Computed values

an O vacancy with added N near the interface of orthorhombic HfO2(100) on amorphous SiO2, 0.3 Å into the orthorhombic HfO2 from interface 1; HSE06 (remark: one site in one model; shallow levels aren't counted; the defect moves or rebonds away from this site; includes a wider rearrangement of the stack; a more oxidized form may be more stable); thermodynamically stable charge state at E_F = E_VBM of orthorhombic HfO₂: 5 e; stable charge state with the Fermi level at the CBM of orthorhombic HfO₂: -1 e